Computed values

According to DFT (PBEsol), VTl3Se4 (space group I-43m) has a calculated band gap of 1.52 eV.
At the hybrid DFT (HSE06) level, K2NiF4-type MgRb2F4 (space group I4/mmm) shows a calculated band gap of 8.63 eV.
At the hybrid DFT (HSE06) level, KHCl2 (space group I4/mcm) shows a calculated band gap of 6.87 eV.
According to r2SCAN+SOC, NiB (space group I41/amd) has a calculated band gap of 0.00 eV. In the lab, NiB (Cmcm) shows a band gap of 0 eV (metallic, no gap).
According to vdW-DF-cx, AlZn3 (space group Cmmm) has a calculated band gap of 0.00 eV.
At the hybrid DFT (HSE06) level, alpha-FeSi2 shows a calculated band gap of 0.00 eV. Experimentally, FeSi2 (β, Cmce) has a band gap of 0.85 eV (direct).
According to B1WC, PtNiF6 (space group R-3) (under biaxial strain of +1.5% in the (10-10) plane) has a calculated band gap of 3.64 eV.
According to hybrid DFT (HSE06), Cu2Fe2Co (space group P2/m) has a calculated band gap of 0.00 eV.
According to GW (G₀W₀@r2SCAN), TiCu2Ag2S4 (space group I-42m) has a calculated band gap of 2.08 eV.
According to HISS, Ge5Si (space group Imm2) has a calculated band gap of 1.27 eV.
According to MVS, MgSO4 (space group Cmcm) (at a pressure of 7.5 GPa) has a calculated band gap of 7.54 eV.
According to GLLB-SC, Zn4SSe2Te (space group Amm2) has a calculated band gap of 1.30 eV.